{"compound": "amorphous SiO2 with 4.1 OH per nm²", "system": "methylsilane adsorbed, 1.45 nm² cell, gas at 10 Pa", "method": "transition-state theory on rev-vdW-DF2//r2SCAN+rVV10", "remark": "not checked against measurements; one patch of a glass that a learned potential made; the slab has a lower form", "log10 θeq of the intact molecule at 250 °C, neglecting reactions": -6.9}